1. FeBeSi (I4mm), (001) surface, no spin: DFT-r2SCAN (remark: may be polar) γ_surf 2.54 J/m²
2. W2Pt2C (#194), (0001) surface plane: DFT-r2SCAN γ_surf 1.80 J/m²
3. Ca2CrO4 (#55), (001) surface plane: DFT-r2SCAN γ_surf 0.70 J/m²
4. Ta4CN3 (#194), (10-10) surface plane: DFT-r2SCAN γ_surf 2.92 J/m²
5. V7FeB8 (#25), (101) surface plane: DFT-r2SCAN γ_surf 3.88 J/m²
6. Cs4La7Th5Ge10Se14 (P1), (001) surface: DFT-r2SCAN γ_surf 0.21 J/m²
7. AgAuO2 (#14), (11-1) surface plane: DFT-r2SCAN γ_surf 1.02 J/m²
8. ZrGaAl2 (#123), (111) surface plane: DFT-PBEsol γ_surf 1.00 J/m²
9. BaSrBiInO6 (#7), (110) surface plane: DFT-r2SCAN (remark: may be polar) γ_surf 1.08 J/m²
10. Ta3GaGe4As (#5), (131) surface plane: DFT-r2SCAN γ_surf 1.40 J/m²
11. Li2ZnF4 (#91), (001) surface plane: DFT-r2SCAN γ_surf 0.56 J/m²
12. MgCdTe2 (P-4m2), (102) surface: r²SCAN+rVV10 γ_surf 0.57 J/m²
13. TlZnB5O10 (#14), (10-1) surface plane: DFT-r2SCAN γ_surf 0.83 J/m²
14. LaNi4Si (#65), (041) surface plane, spin-paired calculation: DFT-r2SCAN γ_surf 1.63 J/m²
15. LiCu2SbS4 (#82), (112) surface plane: r²SCAN+rVV10 (remark: may be polar) γ_surf 0.55 J/m²
16. Ti3BO (#63), (131) surface plane: DFT-r2SCAN γ_surf 2.29 J/m²
17. LaCo3Pt2 (#191), (30-31) surface plane: DFT-r2SCAN γ_surf 1.51 J/m²
18. Y2AgGaO5 (#157), (0001) surface plane: DFT-r2SCAN γ_surf 1.23 J/m²
19. CuHgBeGaTe4 (I-4), (102) surface: r²SCAN+rVV10 γ_surf 0.42 J/m²
20. LiCuZn4Al2O8 (#6), (110) surface plane: DFT-r2SCAN γ_surf 0.90 J/m²
21. Ni6CuGe (#225), (111) surface plane: DFT-r2SCAN γ_surf 1.81 J/m²
22. Ca3NTe (Pm-3m), (310) surface: DFT-r2SCAN γ_surf 0.36 J/m²
23. Sc3WRe5 (R-3m), (01-15) surface: DFT-r2SCAN γ_surf 2.91 J/m²
24. ZrAu (P4mm), (001) surface: DFT-r2SCAN γ_surf 1.39 J/m²
25. Li3Bi3Te2O12 (#230), (110) surface plane: DFT-r2SCAN γ_surf 0.77 J/m²
26. theta-copper dialuminide (#140), (211) surface plane: DFT-r2SCAN γ_surf 1.25 J/m²
27. Ba2OTe (P4/nmm), (001) surface: r²SCAN+rVV10 γ_surf 0.30 J/m²
28. LiSr4BiTe3 (#62), (102) surface plane: r²SCAN+rVV10 γ_surf 0.56 J/m²
29. Ca2MgScAlSiS8 (#11), (10-1) surface plane: DFT-r2SCAN γ_surf 0.71 J/m²
30. Mg11BeSi12SbAs23 (#1), (001) surface plane: DFT-r2SCAN (remark: may be polar) γ_surf 0.84 J/m²
31. VWMn2Fe2AlSi (#115), (100) surface plane, spin-paired calculation: DFT-r2SCAN γ_surf 3.21 J/m²
32. BiRu2O6 (#162), (0001) surface plane: DFT-r2SCAN γ_surf 0.66 J/m²